Relaxed structures from a DFT study of interstitial O near the interface of amorphous HfO2 on amorphous InGa3Zn2O8

They can include metastable forms and reference structures, such as a clean host or a free molecule. Learned potentials proposed many of the starting structures, and made any amorphous part.

A periodic cell (Ga30Hf40In10O161Zn20, charge -2), relaxed in r2SCAN:
261
Lattice="11 0 0 0 11 0 0 0 25.96" pbc="T T T"
O 6.282 8.401 0.011
Ga 0.881 4.835 0.176
O 0.638 1.33 0.382
Ga 1.812 9.353 0.554
O 4.287 10.997 0.67
O 4.512 5.745 0.758
O 0.534 8.053 0.821
O 10.272 5.824 0.938
O 3.45 8.465 0.921
Zn 4.773 1.895 0.989
In 9.739 2.465 1.091
O 7.692 9.988 1.308
Zn 7.285 0.876 1.696
O 1.83 5.521 1.662
O 7.178 5.87 1.691
Zn 7.08 7.984 1.778
In 9.784 9.843 1.807
O 1.039 10.372 1.932
Ga 1.396 1.311 2.128
O 6.227 2.628 2.131
Zn 5.715 4.585 2.105
Ga 4.501 9.79 2.104
O 3.154 2.042 2.176
Ga 0.502 6.777 2.26
O 9.034 7.808 2.305
O 0.58 3.058 2.375
O 9.34 0.886 2.466
Ga 8.884 5.626 2.523
In 3.463 6.789 2.465
O 8.887 3.74 2.559
Zn 2.622 3.86 2.683
O 5.236 8.102 2.862
O 5.753 0.085 2.982
O 1.692 7.865 3.158
O 4.222 4.93 3.369
O 3.329 10.182 3.48
Zn 7.549 2.866 3.642
O 10.57 5.819 3.551
Zn 4.037 1.029 3.718
Ga 1.481 9.681 3.722
Ga 0.143 4.09 3.89
O 1.151 0.79 4.044
O 10.288 9.682 3.964
O 8.134 6.116 4.246
In 10.06 0.838 4.514
O 1.883 4.306 4.531
In 9.04 7.999 4.461
Ga 6.731 10.705 4.474
Ga 5.445 7.932 4.725
O 7.095 8.941 4.673
O 7.985 1.052 4.907
O 3.476 6.95 4.854
O 10.227 3.001 5.043
O 6.503 3.678 4.987
Ga 3.433 5.1 5.141
O 3.654 2.012 5.263
Ga 7.198 5.246 5.528
O 1.582 9.351 5.573
O 5.908 6.516 5.761
O 5.859 0.281 5.977
In 1.851 1.316 5.995
Ga 2.746 8.079 6.099
Zn 5.018 2.997 6.155
O 4.545 8.757 6.317
O 9.677 7.994 6.431
O 10.803 0.369 6.552
Zn 10.986 9.375 6.685
Ga 7.455 1.193 6.781
Ga 10.369 3.484 6.836
O 3.997 4.621 6.822
O 10.649 5.288 7.05
Ga 4.695 10.448 7.093
O 8.05 5.196 7.171
O 1.005 2.724 7.292
O 2.972 0.066 7.368
O 9.049 2.299 7.476
O 6.29 2.432 7.473
Ga 9.205 6.608 7.531
Zn 5.601 7.279 7.457
O 2.004 7.508 7.675
O 8.3 10.775 7.758
Zn 1.029 5.826 8.149
Ga 9.891 0.691 8.235
O 7.342 7.687 8.301
O 5.707 10.428 8.606
In 7.694 3.683 8.714
O 0.313 9.889 8.667
Ga 4.205 4.741 8.781
Ga 7.391 9.488 8.833
Zn 1.898 2.641 8.903
Ga 2.131 10.398 8.879
O 3.822 2.905 9.039
O 4.502 6.794 8.953
Zn 5.425 1.635 9.127
O 10.14 6.996 9.162
O 6.013 4.781 9.313
Ga 2.783 7.468 9.434
O 2.354 5.541 9.537
O 9.596 4.066 9.604
O 3.385 9.257 9.586
O 7.212 1.957 9.773
O 1.941 0.816 9.98
Ga 10.654 8.723 10.016
O 9.949 1.099 10.089
In 6.369 6.708 10.17
O 8.876 9.357 10.158
Ga 9.677 5.704 10.434
O 6.403 8.967 10.538
O 1.265 7.891 10.57
Ga 4.79 9.993 10.649
O 1.448 3.24 10.658
O 4.793 0.807 10.755
Ga 8.272 1.405 11.049
O 8.037 5.945 11.145
Zn 0.551 0.384 11.196
In 3.332 2.147 11.249
O 3.786 4.21 11.434
In 10.554 3.07 11.457
Ga 2.015 4.952 11.457
O 10.951 5.24 11.682
Ga 7.851 9.365 11.71
O 10.998 9.615 11.854
O 5.32 6.639 11.961
O 8.647 2.781 12.193
O 7.641 0.157 12.268
O 4.464 9.514 12.398
Zn 7.767 4.515 12.523
Ga 1.087 8.058 12.505
Ga 4.912 5.003 12.586
O 2.213 6.49 12.671
O 0.079 1.362 12.799
O 2.784 1.244 13.043
O 1.607 4.006 13.117
Zn 5.66 8.166 13.137
O 7.606 8.365 13.148
O 6.123 3.806 13.269
O 10.63 7.384 13.445
Zn 10.322 10.451 13.46
Zn 3.3 10.425 13.561
O 8.883 5.323 13.85
Hf 0.137 5.403 13.865
O 2.112 8.703 14.018
Hf 1.468 2.344 14.15
Hf 7.275 0.839 14.278
O 4.223 5.292 14.309
Zn 8.806 7.29 14.26
O 10.603 3.512 14.487
Hf 3.157 6.976 14.601
O 8.842 10.729 14.704
O 4.975 7.912 14.926
O 5.55 1.83 15.021
O 0.293 10.484 15.095
O 1.636 5.783 15.24
Hf 5.2 3.811 15.273
O 6.21 10.451 15.32
O 8.401 2.126 15.362
O 3.046 3.009 15.505
O 3.16 10.646 15.485
Hf 8.951 4.186 15.624
O 6.932 4.881 15.77
O 10.15 5.843 15.84
O 0.815 1.722 16.006
O 8.069 7.854 16.014
Hf 9.979 0.834 16.079
Hf 1.552 9.409 16.148
Hf 4.703 0.509 16.382
Hf 6.252 8.64 16.392
O 2.768 7.661 16.572
O 0.07 8.045 16.819
Hf 0.748 6.101 17.047
O 0.156 3.942 17.131
Hf 1.957 2.924 17.253
O 5.204 3.926 17.294
O 10.008 10.35 17.493
O 8.513 4.252 17.647
O 5.529 7.125 17.6
O 4.876 9.733 17.645
O 6.122 1.134 17.725
Hf 9.181 8.377 17.697
Hf 6.815 5.444 17.831
O 3.563 1.646 17.864
O 9.607 1.79 17.874
O 2.155 10.014 17.937
O 2.289 4.834 18.039
O 7.455 9.505 17.971
Hf 3.703 8.038 18.409
O 8.25 6.755 18.649
O 1.121 1.685 18.769
Hf 10.106 3.599 18.831
Hf 5.314 2.695 18.908
O 10.813 5.726 18.912
O 1.741 7.485 19.049
Hf 10.196 0.388 19.226
Hf 6.577 10.886 19.28
Hf 2.715 0.388 19.374
O 10.15 8.365 19.548
O 6.222 4.56 19.567
O 3.929 6.39 19.669
O 7.007 1.986 19.887
Hf 1.835 5.576 19.911
O 4.695 0.875 20.029
O 3.439 9.367 20.066
O 8.478 10.74 20.126
O 0.827 10.679 20.25
O 0.792 3.87 20.326
O 8.917 4.479 20.255
Hf 9.477 6.447 20.406
O 9.902 2.03 20.452
O 4.16 3.387 20.46
Hf 0.948 8.682 20.525
O 6.214 9.709 20.956
O 2.418 1.491 21.202
Hf 4.77 5.276 21.197
Hf 7.633 3.277 21.263
O 0.414 6.735 21.302
O 8.089 7.643 21.331
Hf 0.616 2.247 21.473
O 2.703 5.576 21.755
Hf 8.169 9.585 21.822
Hf 4.434 9.008 21.869
Hf 4.237 1.968 22.037
O 5.322 7.145 22.031
O 10.294 9.398 21.973
O 6.649 4.885 22.06
O 2.327 8.408 22.125
O 6.24 2.134 22.525
O 9.146 5.68 22.496
O 4.293 10.922 22.55
O 8.713 2.777 22.924
O 4.248 3.943 22.926
Hf 7.261 6.66 22.959
O 0.512 3.427 23.103
Hf 1.664 6.744 23.07
O 0.449 0.907 23.231
O 7.181 8.714 23.479
O 8.706 10.735 23.5
Hf 9.711 4.313 23.82
Hf 10.701 10.131 23.756
O 3.199 1.68 24.041
O 0.387 8.19 23.994
O 4.27 8.888 24.034
Hf 7.125 2.212 24.398
O 3.115 6.336 24.424
O 0.324 5.767 24.5
O 5.802 5.951 24.494
Hf 3.95 10.827 24.57
O 6.096 0.307 24.709
Hf 1.291 2.146 24.655
Hf 4.157 4.472 24.797
O 8.451 6.676 24.756
O 8.067 3.95 25.028
O 1.928 10.295 24.958
Hf 7.514 9.944 25.135
O 5.449 3.006 25.412
Hf 10.21 7.338 25.389
Hf 4.644 7.436 25.379
O 10.698 3.479 25.513
O 2.346 3.799 25.48
O 9.63 9.415 25.519
Zn 7.244 5.486 25.799
O 8.237 1.309 25.883

A periodic cell (Ga30Hf40In10O161Zn20, charge -1, net moment 1 μB), relaxed in r2SCAN:
261
Lattice="11 0 0 0 11 0 0 0 25.96" pbc="T T T"
Ga 0.883 4.832 0.191
O 0.632 1.318 0.362
Ga 1.824 9.334 0.547
O 4.52 5.736 0.738
O 4.293 10.99 0.658
O 0.601 7.987 0.778
O 10.273 5.813 0.944
O 3.473 8.46 0.912
Zn 4.766 1.892 0.983
In 9.72 2.46 1.077
O 7.683 9.977 1.319
Zn 7.272 0.869 1.705
O 1.837 5.505 1.677
O 7.184 5.873 1.69
Zn 7.091 7.976 1.782
In 9.776 9.853 1.815
O 1.02 10.35 1.913
Ga 1.386 1.303 2.112
O 6.222 2.622 2.125
Zn 5.724 4.581 2.109
Ga 4.506 9.784 2.098
O 3.147 2.031 2.165
Ga 0.503 6.768 2.263
O 9.065 7.81 2.291
O 0.572 3.047 2.363
O 9.33 0.888 2.462
Ga 8.891 5.609 2.519
In 3.463 6.786 2.455
O 8.876 3.727 2.552
Zn 2.631 3.848 2.68
O 5.239 8.094 2.856
O 5.749 0.078 2.988
O 1.688 7.863 3.156
O 4.228 4.93 3.362
O 3.32 10.176 3.46
Zn 7.546 2.855 3.641
O 10.573 5.803 3.553
Zn 4.029 1.02 3.705
Ga 1.476 9.678 3.715
Ga 0.155 4.077 3.884
O 1.149 0.779 4.028
O 10.288 9.684 3.969
O 8.133 6.117 4.234
In 10.061 0.839 4.509
O 1.894 4.284 4.529
In 9.047 7.994 4.452
Ga 6.731 10.696 4.479
Ga 5.448 7.923 4.716
O 7.099 8.932 4.667
O 7.987 1.046 4.907
O 3.473 6.945 4.852
O 10.232 2.994 5.039
O 6.507 3.671 4.989
Ga 3.438 5.096 5.133
O 3.661 1.985 5.265
Ga 7.2 5.245 5.519
O 1.596 9.363 5.573
O 5.904 6.506 5.755
O 5.874 0.268 5.992
In 1.854 1.288 5.987
Zn 5.027 2.975 6.144
Ga 2.748 8.077 6.096
O 4.548 8.755 6.312
O 9.689 7.987 6.423
O 10.806 0.362 6.545
Zn 10.991 9.372 6.673
Ga 7.468 1.185 6.78
Ga 10.381 3.472 6.829
O 3.998 4.6 6.814
O 10.661 5.275 7.057
Ga 4.701 10.441 7.1
O 8.056 5.194 7.162
O 1.01 2.7 7.289
O 2.983 0.071 7.387
Zn 5.617 7.295 7.444
O 9.059 2.293 7.482
O 6.298 2.42 7.478
Ga 9.222 6.598 7.518
O 2.004 7.507 7.675
O 8.31 10.776 7.775
Ga 9.909 0.684 8.235
Zn 1.041 5.821 8.152
O 7.354 7.679 8.298
O 5.714 10.403 8.617
In 7.696 3.684 8.699
Ga 4.218 4.749 8.749
O 0.315 9.9 8.669
Ga 7.407 9.477 8.834
Zn 1.921 2.646 8.884
O 4.508 6.791 8.931
Ga 2.135 10.401 8.89
Zn 5.445 1.633 9.126
O 3.837 2.917 9.063
O 10.146 7 9.154
O 6.013 4.774 9.32
Ga 2.791 7.465 9.428
O 9.591 4.077 9.601
O 2.365 5.545 9.552
O 3.385 9.251 9.593
O 7.211 1.993 9.809
O 1.941 0.814 10.001
Ga 10.661 8.724 10.007
O 9.958 1.106 10.1
In 6.367 6.704 10.159
O 8.888 9.355 10.165
Ga 9.671 5.719 10.427
O 6.422 8.945 10.54
O 1.454 3.243 10.64
O 1.268 7.896 10.578
Ga 4.812 9.981 10.627
O 4.812 0.796 10.746
Ga 8.277 1.398 11.059
O 8.033 5.948 11.149
Zn 0.552 0.39 11.224
In 3.349 2.135 11.22
In 10.556 3.067 11.387
O 3.735 4.182 11.526
Ga 1.985 4.939 11.464
O 10.937 5.251 11.679
Ga 7.86 9.347 11.715
O 5.303 6.633 11.948
O 10.995 9.62 11.866
O 8.682 2.768 12.215
O 7.647 0.143 12.271
O 4.499 9.501 12.382
Zn 7.772 4.495 12.484
Ga 1.088 8.066 12.498
Ga 4.917 5.003 12.591
O 2.161 6.451 12.702
O 0.079 1.385 12.837
O 2.825 1.227 13.026
O 1.452 3.949 13.134
Zn 5.675 8.147 13.133
O 7.627 8.339 13.154
O 6.139 3.819 13.28
O 10.642 7.39 13.465
Zn 3.347 10.402 13.546
Zn 10.294 10.449 13.458
O 8.934 5.255 13.82
Hf 0.118 5.433 13.876
O 2.123 8.708 13.997
Hf 1.536 2.267 14.157
Hf 7.262 0.852 14.269
O 4.212 5.296 14.31
Zn 8.824 7.285 14.29
Hf 3.145 6.976 14.599
O 8.839 10.77 14.716
O 10.65 3.479 14.788
O 4.959 7.916 14.919
O 5.547 1.833 15.021
O 0.286 10.512 15.075
O 1.616 5.784 15.242
O 8.37 2.171 15.347
Hf 5.186 3.812 15.271
O 6.208 10.452 15.308
O 3.077 3.018 15.482
O 3.156 10.681 15.454
Hf 8.85 4.223 15.658
O 6.897 4.945 15.77
O 10.116 5.877 15.835
O 0.899 1.675 16.031
O 8.056 7.872 16.016
Hf 9.991 0.891 16.055
Hf 1.558 9.453 16.126
Hf 4.712 0.502 16.386
Hf 6.231 8.647 16.384
O 2.724 7.663 16.562
O 0.047 8.105 16.793
Hf 0.741 6.188 17.029
O 0.192 3.964 17.056
Hf 2.003 2.916 17.244
O 5.199 3.919 17.286
O 9.967 10.405 17.474
O 8.499 4.282 17.649
O 5.499 7.135 17.601
O 4.839 9.723 17.6
O 6.124 1.128 17.735
Hf 9.156 8.421 17.697
O 9.634 1.848 17.849
O 3.575 1.647 17.862
Hf 6.787 5.486 17.853
O 2.151 10.04 17.92
O 2.242 4.833 18.024
O 7.423 9.516 17.982
Hf 3.677 8.051 18.403
O 8.228 6.78 18.639
O 1.127 1.716 18.761
Hf 10.111 3.62 18.842
Hf 5.322 2.704 18.913
O 10.794 5.712 18.856
O 1.71 7.494 19.021
Hf 10.206 0.425 19.209
Hf 6.594 10.91 19.312
Hf 2.712 0.401 19.379
O 10.142 8.365 19.531
O 6.188 4.595 19.559
O 3.889 6.387 19.657
O 7.017 2.006 19.888
Hf 1.822 5.597 19.913
O 4.698 0.881 20.031
O 3.437 9.373 20.052
O 8.501 10.755 20.127
O 8.891 4.481 20.21
O 0.822 10.686 20.222
O 0.77 3.891 20.318
O 9.897 2.059 20.445
Hf 9.465 6.45 20.387
O 4.156 3.386 20.454
Hf 0.93 8.693 20.528
O 6.23 9.729 20.984
O 2.402 1.516 21.196
Hf 4.759 5.273 21.197
Hf 7.653 3.275 21.29
O 0.41 6.731 21.271
O 8.095 7.647 21.315
Hf 0.603 2.277 21.494
O 2.689 5.567 21.75
Hf 8.192 9.586 21.831
Hf 4.429 9.009 21.864
Hf 4.23 1.973 22.041
O 5.33 7.148 22.009
O 10.316 9.405 21.963
O 6.644 4.875 22.05
O 2.323 8.4 22.112
O 9.144 5.647 22.428
O 6.241 2.131 22.517
O 4.263 10.923 22.535
O 4.248 3.949 22.92
Hf 7.275 6.645 22.939
O 8.711 2.797 22.953
O 0.488 3.452 23.111
Hf 1.661 6.735 23.073
O 0.454 0.913 23.224
O 7.261 8.679 23.502
O 8.728 10.735 23.503
Hf 10.72 10.131 23.763
Hf 9.673 4.368 23.869
O 3.19 1.682 24.037
O 0.364 8.175 23.971
O 4.297 8.888 24.018
Hf 7.118 2.19 24.401
O 3.129 6.345 24.405
O 0.336 5.766 24.507
O 5.819 5.948 24.477
Hf 3.94 10.826 24.561
O 6.088 0.288 24.68
Hf 1.279 2.166 24.65
O 8.523 6.51 24.703
Hf 4.158 4.472 24.8
O 1.925 10.264 24.941
O 8.065 3.893 25.094
Hf 7.524 9.956 25.148
O 5.439 2.991 25.4
Hf 10.215 7.336 25.396
Hf 4.666 7.435 25.368
O 10.697 3.481 25.518
O 2.349 3.805 25.478
O 9.639 9.396 25.53
Zn 7.228 5.458 25.804
O 8.223 1.251 25.873
O 6.32 8.377 25.955

A periodic cell (Ga30Hf40In10O161Zn20, charge -2), relaxed in r2SCAN:
261
Lattice="11 0 0 0 11 0 0 0 25.96" pbc="T T T"
O 6.274 8.371 0.005
Ga 0.876 4.819 0.17
O 0.641 1.331 0.388
Ga 1.803 9.354 0.557
O 4.296 10.99 0.671
O 4.509 5.733 0.759
O 0.48 8.091 0.838
O 10.277 5.826 0.931
O 3.438 8.453 0.918
Zn 4.778 1.89 0.989
In 9.742 2.451 1.098
O 7.696 9.964 1.291
Zn 7.29 0.856 1.694
O 1.829 5.52 1.652
O 7.178 5.858 1.7
Zn 7.072 7.975 1.779
In 9.78 9.809 1.81
O 1.044 10.376 1.942
Ga 1.405 1.308 2.133
O 6.222 2.632 2.139
Zn 5.699 4.582 2.092
Ga 4.502 9.787 2.104
O 3.16 2.042 2.182
Ga 0.501 6.774 2.251
O 9.006 7.782 2.349
O 0.587 3.056 2.376
O 9.333 0.864 2.469
In 3.461 6.782 2.471
O 8.894 3.737 2.564
Ga 8.877 5.628 2.552
Zn 2.628 3.859 2.701
O 5.235 8.101 2.862
O 5.771 0.079 2.987
O 1.693 7.865 3.151
O 4.223 4.927 3.386
O 10.579 5.815 3.548
O 3.337 10.183 3.484
Zn 7.538 2.886 3.644
Zn 4.053 1.032 3.723
Ga 1.487 9.681 3.723
Ga 0.143 4.085 3.883
O 10.283 9.664 3.972
O 1.151 0.791 4.053
O 8.166 6.072 4.313
In 10.061 0.818 4.516
O 1.877 4.316 4.546
In 9.04 7.981 4.505
Ga 6.737 10.711 4.494
Ga 5.442 7.935 4.724
O 7.095 8.942 4.696
O 7.994 1.058 4.936
O 3.469 6.948 4.864
O 10.218 3 5.039
O 6.536 3.641 5.053
Ga 3.437 5.096 5.17
O 3.655 2.022 5.262
Ga 7.2 5.224 5.595
O 1.586 9.372 5.578
O 5.905 6.506 5.742
O 5.84 0.309 5.975
In 1.863 1.302 6.008
Ga 2.738 8.085 6.101
Zn 5.011 2.986 6.19
O 4.542 8.765 6.317
O 9.717 7.955 6.468
O 10.791 0.394 6.562
Zn 10.992 9.385 6.704
Ga 7.438 1.207 6.795
Ga 10.4 3.457 6.816
O 4.028 4.62 6.849
Ga 4.688 10.455 7.103
O 1.035 2.728 7.291
O 7.943 5.213 7.305
O 10.529 5.221 7.252
O 2.975 0.091 7.405
Zn 5.61 7.283 7.433
O 6.285 2.431 7.535
O 9.079 2.384 7.613
Ga 9.096 6.662 7.631
O 1.987 7.518 7.669
O 8.315 10.816 7.73
Zn 0.918 5.929 8.249
O 7.375 7.722 8.23
Ga 9.903 0.694 8.274
O 5.744 10.465 8.58
O 0.33 9.921 8.666
In 7.638 3.652 8.815
Ga 4.158 4.726 8.843
Ga 7.407 9.521 8.821
O 4.512 6.783 8.916
Ga 2.142 10.444 8.938
Zn 1.783 2.649 8.979
O 3.754 2.884 9.055
Zn 5.434 1.601 9.158
O 10.183 6.961 9.217
Ga 2.811 7.495 9.4
O 5.974 4.763 9.479
O 2.343 5.573 9.542
O 3.434 9.277 9.531
O 7.217 1.911 9.876
Ga 10.66 8.763 10.019
O 1.867 0.812 10.083
O 9.952 1.123 10.124
O 8.892 9.46 10.069
In 6.342 6.734 10.159
O 8.833 4.27 10.534
O 1.326 7.954 10.544
O 6.383 8.938 10.485
O 4.75 0.789 10.745
O 1.246 3.297 10.68
Ga 9.566 5.965 10.725
Ga 4.815 9.982 10.658
Ga 8.275 1.131 11.061
In 3.288 2.142 11.219
O 8.171 7.004 11.174
Zn 0.425 0.319 11.317
O 3.732 4.232 11.361
Ga 1.958 4.952 11.425
Ga 7.928 8.971 11.641
O 10.965 5.336 11.724
In 10.449 3.101 11.838
O 5.286 6.713 11.945
O 10.903 9.535 11.874
O 7.637 10.845 12.22
Zn 7.814 4.117 12.411
O 4.409 9.475 12.372
O 8.534 2.269 12.52
Ga 4.842 5.071 12.499
Ga 1.154 8.102 12.463
O 2.162 6.497 12.704
O 0.281 1.45 12.82
O 2.967 1.273 13.079
O 6.095 3.918 13.12
O 1.712 4.051 13.147
Zn 5.66 8.235 13.155
O 7.599 8.429 13.354
O 10.621 7.512 13.498
Zn 3.346 10.418 13.592
O 8.865 5.212 13.655
Hf 0.195 5.493 13.863
Zn 10.082 9.381 13.868
O 2.154 8.707 14.016
Hf 7.432 0.765 14.139
Hf 1.589 2.334 14.092
O 10.625 3.564 14.293
O 4.212 5.289 14.271
Zn 8.39 6.952 14.319
Hf 3.186 6.992 14.619
O 5.78 1.939 14.822
O 8.836 10.578 14.802
O 4.976 7.922 14.935
O 0.303 10.391 15.034
Hf 5.337 3.874 15.156
O 8.557 2.06 15.314
O 1.672 5.765 15.271
O 6.116 10.537 15.288
O 3.226 10.641 15.528
O 3.307 2.754 15.553
Hf 9.021 4.108 15.58
O 7.046 4.927 15.652
O 10.135 5.832 15.726
O 0.862 1.725 15.915
Hf 10.047 0.757 16.025
O 7.972 7.761 16.07
Hf 4.668 0.86 16.166
Hf 1.596 9.414 16.159
Hf 6.21 8.759 16.406
O 2.792 7.678 16.573
O 0.065 8.008 16.766
O 0.112 3.92 17.032
Hf 0.717 6.075 17.035
Hf 1.952 2.889 17.239
O 5.326 3.903 17.188
O 10.088 10.304 17.481
O 6.038 1.135 17.644
O 8.521 4.218 17.586
O 5.518 7.114 17.556
Hf 9.185 8.363 17.666
O 9.63 1.738 17.838
Hf 6.843 5.487 17.769
O 3.554 1.688 17.897
O 7.514 9.555 17.893
O 4.952 9.678 17.867
O 2.146 10.024 17.943
O 2.257 4.79 18.015
Hf 3.726 8.021 18.416
O 8.264 6.746 18.642
O 1.13 1.736 18.73
Hf 10.092 3.562 18.792
Hf 5.317 2.728 18.863
O 10.796 5.686 18.875
O 1.724 7.457 19.014
Hf 10.115 0.34 19.221
Hf 6.463 10.833 19.191
Hf 2.712 0.396 19.359
O 6.18 4.624 19.49
O 10.153 8.351 19.516
O 3.908 6.378 19.66
O 6.981 2 19.819
Hf 1.821 5.56 19.902
O 4.682 0.869 20.023
O 3.335 9.354 20.099
O 8.397 10.716 20.089
O 8.898 4.457 20.208
O 0.788 10.701 20.218
O 0.76 3.861 20.327
O 9.869 2.015 20.427
O 4.171 3.38 20.435
Hf 9.476 6.428 20.389
Hf 0.973 8.689 20.487
O 6.161 9.664 20.909
O 2.404 1.494 21.189
Hf 7.652 3.228 21.239
Hf 4.777 5.26 21.165
O 0.417 6.729 21.264
O 8.075 7.617 21.309
Hf 0.592 2.224 21.456
O 2.693 5.554 21.739
Hf 8.116 9.565 21.783
Hf 4.403 8.988 21.869
O 10.256 9.391 21.932
Hf 4.24 1.948 22.006
O 6.662 4.854 22.011
O 5.306 7.119 22.023
O 2.302 8.392 22.137
O 6.248 2.106 22.5
O 9.149 5.656 22.471
O 4.285 10.906 22.542
O 8.722 2.746 22.91
O 4.257 3.922 22.903
Hf 7.249 6.629 22.938
O 0.506 3.4 23.092
Hf 1.649 6.721 23.052
O 0.429 0.883 23.222
O 7.149 8.685 23.453
O 8.664 10.715 23.468
Hf 10.656 10.11 23.715
Hf 9.707 4.294 23.806
O 3.194 1.669 24.028
O 0.368 8.179 23.975
O 4.261 8.876 24.031
Hf 7.123 2.192 24.386
O 3.107 6.316 24.408
O 0.316 5.752 24.488
O 5.794 5.928 24.484
Hf 1.286 2.122 24.645
Hf 3.947 10.82 24.566
O 6.095 0.29 24.704
O 8.445 6.665 24.736
Hf 4.152 4.447 24.771
O 8.045 3.95 24.987
O 1.937 10.295 24.966
Hf 7.495 9.904 25.114
O 5.444 2.987 25.4
Hf 10.202 7.325 25.373
Hf 4.628 7.414 25.371
O 10.685 3.469 25.507
O 2.337 3.785 25.463
O 9.6 9.396 25.486
Zn 7.244 5.48 25.8
O 8.231 1.322 25.889
